crystal & space group & system & method & remark & ²⁷Al isotropic hyperfine coupling constant [MHz] & ²⁷Al anisotropic hyperfine constant b (A∥ = a + 2b) [MHz] \\
\hline
wurtzite AlN & P63mc & interstitial N next to interstitial N, charge +1, spin 1/2, about C1 symmetry, nucleus: Al with 4 N at 1.87 to 1.88 Å, 2.76 Å from the atom with the most spin & DD-PBE0 on HSE06 geometries & the isotropic part lacks core polarization & 29.0 & 2.77 \\
theta-Al$_2$O$_3$ & - & substitutional Mg impurity at the Al site ($\mathrm{Mg_{Al}}$), charge +1, spin 1, on the Al site with 6 O at a mean 1.93 Å, about Cs symmetry, nucleus: Al with 6 O at 1.87 to 1.97 Å, 1.97 Å from the atom with the most spin, mean of 2 alike & PBEsol on HSE06 geometries & the isotropic part lacks core polarization & -5.71 & 0.29 \\